Calculated properties

Hf3TiN4 (Pm-3m), V substituting for Ti, 1 in 4 / MACE-MPA-0 (machine-learned potential) / substitutional energy: 1.3 eV
AlP, (110) film, about 12 Å thick / GGA-PBEsol / ionization potential (IP): 5.7 eV